1. Al₂Zn₃Se₆ (R3, #146): derived from AMSET without the carriers' screening of phonons (r2SCAN's bands fitted to HSE06's, with spin-orbit coupling), and from the phonons' Boltzmann equation (r2SCAN) figure of merit zT at 900 K and optimal hole doping, with κ_l scaled from its 300 K value 0.238
2. MnTi₂ (I4/mmm, #139), double counting: fixed, bands: r2scan, kelvin: 600, wavelength: 5000: r2SCAN+DMFT at 600 K with a fixed double counting, paramagnetic, from the conductivity under 0.5 eV plasma energy ħω_p from σ_1(ω) below 0.5 eV in dynamical mean-field theory 4.30 eV